Calculated properties

Formula, Case, Functional, Remark, Result
amorphous InGaZnO4 of low density (5.53 g/cm³), metal atom (of those within 4 Å) whose 1s level changes most at an O vacancy (charge +2), HSE06 ΔSCF on r2SCAN geometries, "not checked against measurements; a learned potential made the glass; without the cell's charged background, about 0.2 eV higher per unit of positive charge; some sites include a lasting rearrangement of the glass", "mean Ga 2p core-level binding-energy shift over 10 Ga sites (relative to the Ga mean in the defect-free film) 0.57 eV; ΔEB(Ga 2p) relative to the Ga average in the defect-free film (minimum of 10 Ga sites) 0.09 eV; Ga 2p core-level shift (CLS) from the mean Ga 2p BE of the defect-free film, maximum across the 10 sites that are Ga 1.08 eV; mean In 3d core-level binding-energy shift over 14 In sites (relative to the In mean in the defect-free film) 0.55 eV; ΔEB(In 3d) relative to the In average in the defect-free film (minimum of 14 In sites) 0.14 eV; In 3d core-level shift (CLS) from the mean In 3d BE of the defect-free film, maximum across the 14 sites that are In 0.96 eV"
Ga₂O₃ (amorphous), "Ga atom (with a share of the trapped electrons; neighbours O at 1.95, 1.97, 1.98 and 2.21 Å; nearest metal Ga at 2.51 Å; 3.36 Å from the defect) at interstitial H (charge -1; as a hydroxyl; nearest metals Ga at 2.4 Å, Ga at 2.6 Å, Ga at 2.7 Å, Ga at 2.8 Å and Ga at 2.9 Å)", LAK ΔSCF on r2SCAN geometries, "not checked against measurements; a learned potential made the glass; metals trap two of the electrons, and in HSE06 such forms are almost never as stable as charge +1; includes a lasting rearrangement of the glass; without the cell's charged background, about 0.2 eV higher per unit of positive charge", Ga 2p XPS binding energy shift vs. the mean over Ga atoms in the defect-free film -0.37 eV